Computed values

With r2SCAN ΔSCF on r2SCAN+rVV10 geometries, we obtain for an O atom (in C5H8O2; bonded to C, and to Si of the surface; accepting an H bond from O) of reacted acetylacetone (enol) (turned into C6H11O2 (with CH3 from the slab, on Si)) on a-SiO2 terminated by OSi(CH3)3 (2.1 nm⁻²) and OH (2.1 nm⁻²) (surface concentration Γ = 0.69 nm⁻²) (remark: its lab check passed, but had no case like this; one small patch, and a learned potential made the glass; the surface is metastable, as it has a lower form; other products may be lower) a core-level O 1s binding energy (from the vacuum level of the adsorbate-free surface, calibrated to one measured line) of 536.62 eV, a core-level O 1s binding-energy shift (relative to the substrate's own line) of -0.96 eV, an initial-state part of the O 1s shift (relative to the substrate's own line) of -0.65 eV and a final-state (screening) part of the O 1s shift (relative to the substrate's own line) of -0.31 eV.

Calculations on ScCp2Cl adsorbed on Al/Sc-terminated Al3Sc(111) precovered with 3.4 CH3CH(CH2)CH3 per nm² (simulation cell of 2.03 nm² in the surface plane) with rev-vdW-DF2 (remark: this method missed its lab check on clean surfaces) yield an adsorption energy (negative if bound) of -0.52 eV.

With TASK, we obtain for Zn substituting for Hf near the a-HfO2/a-In3GaZn2O8 interface (a-HfO2 side, 2.5 Å from interface 2, site with 7 O nearest neighbors) (remark: one site in one model; a metastable level in HSE06; includes a wider rearrangement of the stack; involves a charge at which the stack's own anions bond to each other; the same calculation in HSE06 missed its lab check) a transition level above valence band of amorphous In3GaZn2O8 (0/-1) of 0.83 eV.

With PBEsol on HSE06 geometries, we obtain for the Al-Al pair (AlGe–AlGe) in quartz-type GeO2 (charge -1, spin 1/2, about C1 symmetry, nucleus: Al with 4 O at 1.72 to 1.83 Å, part of the defect, 1.83 Å from the atom with the most spin, mean of 2 alike) a quadrupole coupling eQVzz/h of ²⁷Al of 8.28 MHz and a net spin on the atom (in its Voronoi cell) of -0.007 electrons.

With HSE06 on r2SCAN geometries, we obtain for an In atom (bonded to 6 O; 3.59 Å from the defect) at interstitial H (charge -1; as a hydroxyl; nearest metals Ga at 2.4 Å, In at 2.6 Å, Ga at 2.7 Å, Ga at 2.8 Å and Ga at 3.1 Å) in amorphous In-Ga oxide (In:Ga = 1:2) (remark: such values missed their lab check, which had only other elements; a learned potential made the glass; metals trap two of the electrons, and in HSE06 such forms are almost never as stable as charge +1; includes a lasting rearrangement of the glass) a quadrupole coupling C_Q of ¹¹⁵In of -188 MHz.

With PBEsol on r2SCAN geometries, we obtain for Pt impurity in NbAl3 (space group I4/mmm, No. 139) (chemical-potential range limited by precipitation of the pure elements or by vacancies forming spontaneously, without other compounds as competing phases) (remark: the same calculation in r2SCAN missed its lab check) an equilibrium activation energy of diffusion by Al vacancies, from its most stable site (Nb-rich) of 4.11 eV and an equilibrium activation energy of diffusion by Al vacancies, from its most stable site (Al-rich) of 5.36 eV.

Calculations on the reaction Ga-N-H* + AlCl3 → Ga-N-AlCl2* + HCl (next cycle's ligand exchange; following N-H* + GaMe3 → N-GaMe2* + CH4 and then N-GaMe2* + NH3 → N-GaMe(NH2)* + CH4 and then N-GaMe(NH2)* + NH3 → N-Ga(NH2)2* + CH4; the grafted Ga is bonded to one N and one NH2 of the surface) on β-Si3N4(0001) with 6.0 NH2 and 6.0 NH per nm² (1.50 nm² cell) with HSE06-D3(BJ)//r2SCAN+rVV10 yield a computed gap of the thin slab with its surface states (before the step) of 4.24 eV, a highest occupied level of the slab (before the step, relative to vacuum) of -5.10 eV and a lowest unoccupied level of the slab (before the step, relative to vacuum) of -0.86 eV.

Calculations on V_N + H near the Al2SiO5/GaN(0001) interface (1.5 Å from the Al2SiO5/Ga-face GaN(0001) interface (interface 1), on the GaN side) with HSE06 (remark: one site in one model; the passivant doesn't stay bonded at the defect; not checked against measurements) yield a binding energy (positive if bound) relative to interstitial H 5.1 Å into the GaN (Fermi level at the CBM of GaN) of 1.74 eV.

Calculations on the reaction SiH2Cl2(g) → SiH2Cl* + Cl* (dissociative adsorption; SiH2Cl goes to the Ga atom and Cl to the N atom) at two top atoms that face each other across a trough (bare Ga and bare N) on adsorbate-free GaN(10-10) (1.32 nm² slab cell) with rev-vdW-DF2//r2SCAN+rVV10 (remark: not checked against measurements) yield an adsorption energy before reaction (negative if bound) of -0.60 eV and a reaction energy (from the separated reactants to the product) of 1.09 eV.

Calculations on the Y-Li pair (Y_Hf–Li_i) in monoclinic HfO2 (charge -1, spin 1/2, about C1 symmetry, nucleus: Y with 7 O at 2.16 to 2.33 Å, part of the defect, 3.51 Å from the atom with the most spin) with HSE06 (remark: hardly checked against measurements for such a metal; this charge is never the stable one; the isotropic part lacks core polarization) yield an isotropic ⁸⁹Y hyperfine coupling a of 0.12 MHz and an axial ⁸⁹Y hyperfine coupling b (A∥ = a + 2b) of -0.08 MHz.

Calculations on the reaction NH2(surface) + HBr(g) → Br(surface) + NH3(g) on AlN(0001) surface with 3/4 ML NH2 and 1/4 ML NH3 atop Al, after substitution of Br for 9.0 NH2 per nm² (lateral cell area of 1.00 nm²) with RPBE//r2SCAN+rVV10 (remark: not checked against measurements; a rebuilt layer, which a real surface needn't reach; the polar slab has an unscreened field) yield a mean reaction energy (from 6.0 per nm² up to this coverage) of -0.21 eV.

Calculations on K at an interstitial site (K_i) in Ga7AlAs8 (space group F-43m, No. 216) (ordered phase of the alloy) with r2SCAN with HSE06 band edges (remark: a lower state may be missing) yield a highest stable charge of 1 e and a lowest stable charge of 0.00 e.

With PBEsol ΔSCF on r2SCAN+rVV10 geometries, we obtain for a surface In atom (bonded to 5 O, and to N of the adsorbate; 1.6 Å below the adsorbate-free surface's top heavy atom) beside reacted Hf(NMe2)4 (turned into C8H25HfN4 (with H from the slab, on In and O)) on hydroxylated bixbyite In2O3(111), with 3.4 bridging OH per nm² (coverage 0.56 per nm²) (remark: its lab check passed, but had no case like this; other products may be lower) a core-level In 3d5/2 binding-energy shift (relative to the substrate's own line) of 0.15 eV.

With RPBE//rev-vdW-DF2, we obtain for the reaction Al(CH3)3* → Al(CH3)2* + CH3* on Al-terminated RuAl(100) precovered with 2.5 (EtCp) per nm² (simulation cell of 1.61 nm² in the surface plane) (remark: the barrier may be far too high, as the path may not begin at the reactant's lowest pose; the saddle has no imaginary mode on a rigid slab; the layer rearranges into a higher form than its reference, and a lower one may exist; the search may have missed a lower arrangement of the layer; any barrier to entering the layer is left out) an energy of the transition state relative to the gas-phase reactant of 2.20 eV.

Calculations on an O atom (bonded to 2 In and 1 Ga at 1.86 to 2.20 Å) in amorphous In-Ga oxide (In:Ga = 3:1) (defect-free, quenched sample 7) with LAK on r2SCAN geometries (remark: such values missed their lab check; a learned potential made the glass) yield a quadrupole coupling C_Q of ¹⁷O of 5.04 MHz.

Calculations on Si/C co-doped AlN (8.33% Si on metal sites, 8.33% C on anion sites) constrained to the flat-layered hexagonal geometry (fully relaxed Al44Si4C4N44 supercell, one special quasi-random structure) with r2SCAN (remark: the same calculation in HSE06 missed its lab check) yield a computed band gap (counting any defect levels) of 3.74 eV.

Calculations on Ti substituting for B (TiB) in cubic BAs (space group F-43m, No. 216) (q = -1, spin moment 2 μB, Ti relaxed off-site into an interstitial-vacancy-like configuration, defect density 1e20 cm⁻³, without phonon-carrier scattering) with r2SCAN + T-matrix and Boltzmann transport (remark: this method missed its lab check on dopants that give free carriers; leaves out scattering by the defect's spin or reorientation) yield a mean phonon-defect scattering rate from the mass change alone (1.5 THz) of 0.059 ns⁻¹, a mean phonon-defect scattering rate from the mass change alone (2 THz) of 0.21 ns⁻¹, a mean phonon-defect scattering rate from the mass change alone (3 THz) of 1.5 ns⁻¹, a mean phonon-defect scattering rate from the mass change alone (4 THz) of 9.8 ns⁻¹, a mean phonon-defect scattering rate from the mass change alone (6 THz) of 12 ns⁻¹ and a mean phonon-defect scattering rate from the mass change alone (8 THz) of 4.6 ns⁻¹.

Calculations on an In atom (neighbours O at 2.09, 2.10, 2.14, 2.21 and 2.30 Å; nearest metal Ga at 3.13 Å; 2.06 Å from the defect) at an O vacancy (charge +1; the missing O was bonded to 1 In and 2 Ga; nearest metals Ga at 1.6 Å, In at 2.1 Å, Ga at 2.8 Å, In at 3.4 Å and Ga at 3.5 Å) in non-crystalline In-Ga oxide of metal composition In:Ga = 1:1 with r2SCAN (remark: not checked against measurements; a learned potential made the glass; this method's Ga and In couplings were 30 to 70% too small in two measured radicals; the isotropic part lacks core polarization) yield an isotropic ¹¹⁵In hyperfine coupling of 862 MHz, a principal ¹¹⁵In hyperfine value (smallest in size) of 822 MHz, a principal ¹¹⁵In hyperfine value (middle in size) of 827 MHz and a principal ¹¹⁵In hyperfine value (largest in size) of 938 MHz.

Calculations on bond cleavage in WOF* forming WF* + O* on Si-terminated tetragonal WSi2(112) after preadsorption of 9.6 O atoms nm⁻² (simulation cell of 1.24 nm² in the surface plane) with rev-vdW-DF2 (remark: this method puts whole depositions too far uphill; the surface itself rearranges; the layer rearranges into a higher form than its reference, and a lower one may exist; the layer rearranges into a lower form than its reference; an adsorbed state may be short-lived; the layer has a lower arrangement that the search missed; the search may have missed a lower arrangement of the layer; may include a further rebuilding of the surface) yield a reaction energy (each species adsorbed separately) of -0.03 eV.

Calculations on Fe at an interstitial site (Fe_i) in 2H-MoSe2 (space group P63/mmc, No. 194) with r2SCAN+rVV10 (remark: a lower state may be missing) yield a unpaired electrons (charge +2) of 4, a unpaired electrons (charge +1) of 3, a unpaired electrons (charge 0) of 2, a unpaired electrons (charge -1) of 1, a local moment on the Fe atom (charge +2, in its PAW sphere) of 3.35 μB and a local moment on the Fe atom (charge +1, in its PAW sphere) of 2.54 μB.

Calculations on HBr on H-terminated Ge(111), all top-layer Ge dangling bonds capped by H (molecular adsorption, coverage 0.80 nm⁻²) with r2SCAN+rVV10 yield a deformation energy of the surface of 0.01 eV, a deformation energy of the adsorbate of 0.00 eV, an interaction energy of the deformed adsorbate and surface of -0.15 eV, a nonlocal dispersion term of the adsorption energy of -0.09 eV, a zero-point energy change on adsorption of 0.02 eV and a highest harmonic wavenumber of the adsorbate of 2432 cm-1.

Calculations on a surface O atom (bonded to 2 Zr, and to Si of the adsorbate; 0.2 Å above the adsorbate-free surface's top heavy atom) beside reacted SiH3Cl (split into SiH3 (on O) and Cl (on Zr)) on clean monoclinic ZrO2(-111) slab (surface concentration Γ = 0.75 nm⁻²) with r2SCAN on r2SCAN+rVV10 geometries (remark: other products may be lower) yield a Bader charge of O (ground state) of -1.51 e and a Bader charge of O (with the core hole, counting its charge) of -0.89 e.

With r2SCAN with HSE06 band edges, we obtain for Mo at an interstitial site (Mo_i) in InAl3P4 (space group P-43m, No. 215) (ordered phase of the alloy) (remark: a lower state may be missing; less sure for a partly filled d or f shell; the host's gap may be too narrow) a transition level above valence band (+2/+1) of 0.67 eV, a transition level below conduction band (+2/+1) of 1.73 eV, a transition level above valence band (+1/0) of 1.26 eV and a transition level below conduction band (+1/0) of 1.14 eV.

Calculations on an O atom (neighbours Ga at 1.85 Å (which has 4 O), Ga at 1.88 Å (3 O), Ga at 1.90 Å (5 O); 2.54 Å from the defect) at an O vacancy holding one H (charge 0; as H on metal; the missing O was bonded to 4 Ga; nearest metals Ga at 1.9 Å, Ga at 2.1 Å, Ga at 2.5 Å, Ga at 2.5 Å and Ga at 2.6 Å) in non-crystalline In-Ga oxide of metal composition In:Ga = 1:5 with HSE06 on r2SCAN geometries (remark: a learned potential made the glass; it may ionize in a larger cell; this form is never the stable one in HSE06) yield a net s spin on the atom (in its PAW sphere) of 0.010 electrons and a net p spin on the atom (in its PAW sphere) of 0.035 electrons.

With r2SCAN+rVV10, we obtain for Ca/Si co-doped rocksalt Al0.67Sc0.33N with 2.08% Ca and 2.08% Si on the cation sites (fully relaxed Al30Sc16SiCaN48 supercell, one special quasi-random structure) an effective coordination number of Al of 5.8, a mean bond length of Al of 2.070 Å, an effective coordination number of Sc of 5.9, a mean bond length of Sc of 2.166 Å, an effective coordination number of Ca of 5.9 and a mean bond length of Ca of 2.239 Å.

With r2SCAN+rVV10 with HSE06 band edges, we obtain for interstitial Au in MgZnSe2 (space group P-4m2) (an ordered alloy, in the growth that favours it most, with chemical potentials relative to the elements of 0 eV for Au) (remark: a lower state may be missing; not checked against measurements) a formation energy with Fermi level at valence band top (charge +2) of 0.76 eV, a formation energy with Fermi level at valence band top (charge +1) of 0.24 eV, a formation energy with Fermi level at valence band top (charge 0) of 2.65 eV, a formation energy with Fermi level at valence band top (charge -1) of 4.95 eV and a formation energy with Fermi level in mid gap of 1.71 eV.

With harmonic transition-state theory on rev-vdW-DF2, we obtain for the reaction Rh(CH2CHCHCH2)(Cp)* → Rh(Cp)* + CH2CHCHCH2* on Rh(211) precovered with 7.9 NH per nm² (simulation cell of 1.78 nm² in the surface plane) (remark: this method missed its lab check on clean surfaces' barriers; may be too fast, as any rise to the separated fragments isn't counted) a log10 of the forward rate constant in s⁻¹ (200 °C) of 5.9, a log10 of the forward rate constant in s⁻¹ (300 °C) of 7.0, a log10 of the forward rate constant in s⁻¹ (400 °C) of 7.7 and a log10 of the reaction probability per collision from the gas (300 °C, if the layer doesn't block it) of -2.5.

Calculations on interstitial H near the orthorhombic HfO2(100)/amorphous SiO2 interface (1.5 Å inside a-SiO2 from interface 2, coordinated by 1 O (q = +1) or by 1 Hf and 1 Si (q = -1)) with TASK (remark: one site in one model; shallow levels aren't counted; its depth differs with its charge) yield a stable charge with the Fermi level at the VBM of orthorhombic HfO2 of 1 e and a stable charge with the Fermi level at the CBM of orthorhombic HfO2 of -1 e.

Calculations on interstitial B in Zr (space group P63/mmc) (most stable site, B next to 6 Zr) with r2SCAN yield a vibrational energy ħω of B in the fixed host (lowest of three modes) of 65 meV, a vibrational energy ħω of B in the fixed host (middle of three modes) of 65 meV and a vibrational energy ħω of B in the fixed host (highest of three modes) of 66 meV.

Calculations on the gas-phase reaction Ir(Me-amd)(CO)2 + OH → Ir(CH3NC(CH2)NCH3)(CO)2 + H2O (Me-amd: N,N'-dimethylacetamidinate) with PW6B95-D3(BJ)//ωB97X-D3(BJ) (remark: the same calculation in ωB97M-V missed its lab check on transition metals' reaction enthalpies) yield a reaction enthalpy at 298 K of -92.6 kJ/mol.

Calculations on polar o-Hf0.5Zr0.5O2 co-doped on the cation sublattice with Sr (6.25%) and W (6.25%) (zero stress, single Hf14Zr14Sr2W2O64 SQS, homogeneous polarization switching via Pbcm, O ions crossing the cation planes) with PBEsol (remark: the same calculation in r2SCAN+rVV10 missed its lab check; real films switch at far lower fields) yield an intrinsic coercive field from the path's steepest slope (forward) of 16.8 MV/cm and an intrinsic coercive field from the path's steepest slope (backward) of 16.1 MV/cm.

With PBEsol, we obtain for an isolated Co adatom on 2 ML of pseudomorphic Cu on Ru(0001) (remark: not checked against measurements; the added element's arrangement is assumed) a hopping diffusion barrier in the easiest direction of 0.134 eV and a barrier for exchange with a surface atom of 0.212 eV.